Computed values

1. amorphous InGaZnO4, O atom (neighbours Ga at 1.86 Å (which has 4 O), Ga at 2.04 Å (5 O), In at 2.15 Å (6 O)), defect-free, quenched sample 3, 1 eV broadening, energy scale calibrated to ZnO's measured peak: r2SCAN with half a core hole (remark: such values missed their lab check; a learned potential made the glass) onset of the O K-edge absorption (where the cross-section reaches 0.25 Mb) 531.36 eV, centroid of the O K-edge absorption (over 528 to 548 eV) 538.70 eV, peak energy of the O K-edge absorption (1st of 4 peaks) 534.3 eV, peak energy of the O K-edge absorption (2nd of 4 peaks) 539.2 eV, peak energy of the O K-edge absorption (3rd of 4 peaks) 541.9 eV, peak energy of the O K-edge absorption (4th of 4 peaks) 547.0 eV